Within G₀W₀@r2SCAN, Sn2Te3 [R-3m] is found to have a reduction in band dispersion at E_F by G₀W₀ corrections to r²SCAN of 0.00 %, a G0W0 occupied bandwidth (r2SCAN starting point) of 8.02 eV and a quasiparticle renormalization factor Z at E_F from G₀W₀ on top of r²SCAN of 0.71.
Within G₀W₀@r2SCAN, Ba2 Nb5 O12 V3 [Cmmm] is found to have a reduction in band dispersion at E_F by G₀W₀ corrections to r²SCAN of -4 %, a G0W0 occupied bandwidth (r2SCAN starting point) of 8.61 eV and a quasiparticle renormalization factor Z at E_F from G₀W₀ on top of r²SCAN of 0.61.
Within G₀W₀@r2SCAN, Ba1 Bi1 F6 Li2 [Fm-3m] is found to have a reduction in band dispersion at E_F by G₀W₀ corrections to r²SCAN of 12 %, a G0W0 occupied bandwidth (r2SCAN starting point) of 0.81 eV and a quasiparticle renormalization factor Z at E_F from G₀W₀ on top of r²SCAN of 0.55.
Within G₀W₀@r2SCAN, Ba2 Hf1 Nb1 O6 [Fm-3m] is found to have a reduction in band dispersion at E_F by G₀W₀ corrections to r²SCAN of 10 %, a G0W0 occupied bandwidth (r2SCAN starting point) of 0.56 eV and a quasiparticle renormalization factor Z at E_F from G₀W₀ on top of r²SCAN of 0.61.